First-principles data

| Compound | Symmetry | System | Functional | Remark | Result |
|---|---|---|---|---|---|
| Mg at the Σ5 (210)[001] symmetric tilt grain boundary of Cu (fcc) | - | occupying Cu lattice sites, 1.17 solutes per nm² | LAK + Landauer transport | the same calculation in r2SCAN missed its lab check on pure metals' clean boundaries; may not be converged | excess specific resistance relative to the clean boundary 0.009 fΩ m²; RA 0.154 fΩ m²; ⟨R⟩, average electron reflection probability 15.1 %; area-normalized Landauer conductance 0.9799 ×10¹⁵ S/m² |
| Ru(0001), with a quarter layer of O in hcp hollows (2×2) | - | surface O atom (bonded to 3 Ru, and to Hf of the adsorbate; 0.1 Å above the adsorbate-free surface's top heavy atom) beside intact adsorbed HfF4, coverage 0.99 per nm² | r2SCAN ΔSCF on r2SCAN+rVV10 geometries | its lab check passed, but had no case like this | O 1s core-electron binding energy (CEBE) from E_F on a scale anchored to one measured line 530.50 eV |
| heterobilayer with HfSe2 on top of polar CuInP2Se6 | - | √3×√3 supercell stacked on 1×1 with a 30° rotation, lattice mismatch taken up by the polar layer, whose dipole points away from the HfSe2 on its side without Cu | r2SCAN+rVV10 | not checked against measurements | VBO (HfSe2 − polar layer) 0.199 eV; HfSe2 VB edge position relative to E_vac below the polar layer -5.505 eV; CB offset of HfSe2 measured from the polar layer's CB edge -0.196 eV; HfSe2 CBM referenced to the vacuum level on the polar-layer side -4.574 eV |
| tetragonal TiPbO3 | P4mm | point defect H(O), at the 1b Wyckoff position with 1 Ti nearest neighbours, average distance 1.76 Å | hybrid DFT (HSE06) | this method missed its lab check on levels | no-phonon line energy for hole trapping by the defect in charge state 0 2.33 eV; relaxation energy for hole capture in charge state 0 0.95 eV; mean phonon energy ħω for hole capture at q = 0 93 meV; lower limit of the Huang-Rhys parameter for hole capture at q = 0 10.2; ΔE_b (classical, nonradiative hole capture, q = 0) 0.50 eV; luminescence band maximum for radiative capture of a hole by the defect with charge 0 1.38 eV |
| gaseous InF2Br | - | - | HSE06-D3(BJ)//r2SCAN+rVV10 | only r2SCAN+rVV10 has a lab check's verdict | dimerisation energy per dimer, negative if bound -1.97 eV |
| polar orthorhombic (Pca21) Hf0.5Zr0.5O2 with Y on 12.5% of the cation sites and Ta on 12.5% of the cation sites | - | zero stress, single Hf12Zr12Y4Ta4O64 SQS cell, homogeneous polarization switching with polar and spacer layers interchanged | r2SCAN+rVV10 | not checked against measurements; another path to the same state is lower | polarization switching barrier 72.2 meV per formula unit |
| wurtzite GaN | P63mc | Ge on Ga's site next to interstitial F, in its lowest form at each charge | DFT (r2SCAN) | not checked against measurements | relaxation volume in charge state 0 6.9 Å^3; strain derivative of the formation energy in charge state 0 under tensile biaxial strain in the (001) plane -132 meV/%; lowest slope of formation energy vs. tensile strain among defect orientations, uniaxial stress along [100], charge 0 -46 meV/%; maximum ∂E_form/∂ε over orientations, uniaxial tension along [100] with lateral relaxation, charge state 0 -41 meV/% |
| NbLiO3 | R3c | mode I cleavage on (01-12), LiNbO3-type, cleaved between atomic layers 0.98 Å apart to give Li- and O-terminated surfaces | DFT (r2SCAN) | may depend on the slab's thickness | unrelaxed cleavage energy at full separation 2.694 J/m² |
| LaHg3 | P63/mmc | r2SCAN structure | DFT (r2SCAN) | - | average Fermi velocity 5.37 ×10⁵ m/s |
| polar orthorhombic (Pca21) Hf0.5Zr0.5O2 with Si on 6.25% of the cation sites | - | (111) film at 0% biaxial strain, one quasi-random Hf15Zr15Si2O64 cell | r2SCAN+rVV10 | - | Z*(Si), mean 4.15 e; Z*(Hf), mean 5.23 e; Z*(Zr), mean 5.29 e; Z*(O), mean -2.59 e |
| bare W(100) slab | - | recoil ejection of W from the surface, 8.911 eV of kinetic energy imparted along the outward normal to the outermost W, bound to the surface by 9 W–W bonds, 0.80 nm² supercell at 0 K, one MD run | r2SCAN molecular dynamics | - | W restoring force (t = 17.16 fs) 3.30 eV/Å; W restoring force (t = 37.05 fs) 3.41 eV/Å; W restoring force (t = 60.09 fs) 2.74 eV/Å; W restoring force (t = 82.45 fs) 2.21 eV/Å; W restoring force (t = 114.15 fs) 1.67 eV/Å; W restoring force (t = 150.06 fs) 1.25 eV/Å |
| bare Si(100), with buckled dimers (p(2×2)) | - | Cl atom (bonded to Si of the surface) of the adsorbed product of the step SiMe3Cl → SiMe3* + Cl*, coverage 0.85 per nm² | PBEsol ΔSCF on r2SCAN+rVV10 geometries | its lab check passed, but had no case like this; the product may have lower forms | E_B(Cl 2p3/2) (adsorbate-free surface E_vac = 0, calibrated to one experimental line) 204.00 eV |
| zinc–barium neutral-atom pair in isolation | - | head-on approach along the lowest potential curve found, at the stated c.m. energy | scalar-relativistic LDA | not checked against measurements | turning-point distance for a collision energy of 1000 eV 0.649 Å; turning-point distance for a collision energy of 3000 eV 0.4626 Å |
| polar orthorhombic (Pca21) ZrO2 with Ga on 6.25% of the cation sites and compensating vacancies on 1.56% of the O sites | - | (111) film at -1% biaxial strain, one quasi-random Zr30Ga2O63 cell, single domain, axis 1 the long one and 3 along the polarization as counted from fluorite | r2SCAN+rVV10 | not checked against measurements; the polar phase is strongly distorted | elastic stiffness coefficient c11 (Voigt notation) 336 GPa; elastic stiffness coefficient c22 (Voigt notation) 394 GPa; elastic stiffness coefficient c33 (Voigt notation) 399 GPa; elastic stiffness coefficient c23 (Voigt notation) 135 GPa; elastic stiffness coefficient c13 (Voigt notation) 119 GPa; elastic stiffness coefficient c12 (Voigt notation) 139 GPa |
| c-BN | - | point defect Mg(B), charge state +1, 2 unpaired electrons, free-carrier scattering neglected, defect concentration 1 × 10²⁰ cm⁻³ | HSE06 (partly with r2SCAN force constants) + T-matrix and Boltzmann transport | the same calculation in r2SCAN missed its lab check on dopants that give free carriers; leaves out scattering by the defect's spin or reorientation; rough, as its spin state depends on the k-points | mean phonon-defect scattering rate at 3 THz (mass perturbation only) 0.026 ns⁻¹; mean phonon-defect scattering rate at 4 THz (mass perturbation only) 0.087 ns⁻¹; mean phonon-defect scattering rate at 6 THz (mass perturbation only) 0.53 ns⁻¹; mean phonon-defect scattering rate at 8 THz (mass perturbation only) 2.2 ns⁻¹; mean phonon-defect scattering rate at 12 THz (mass perturbation only) 29 ns⁻¹; mean phonon-defect scattering rate at 16 THz (mass perturbation only) 69 ns⁻¹ |
| clean amorphous InGaZnO4 | - | O atom (in C5HF6O2; bonded to C, and to Zn of the surface) of reacted hexafluoroacetylacetone (enol) (split into C5HF6O2 (on In and Zn) and H (on O)), adsorbate coverage of 0.86 per nm² | HSE06 ΔSCF on r2SCAN+rVV10 geometries | not checked against measurements; one small patch, and a learned potential made the glass; other products may be lower | core-level O 1s binding-energy shift (relative to O bonded to C in gaseous Hhfac) -0.56 eV |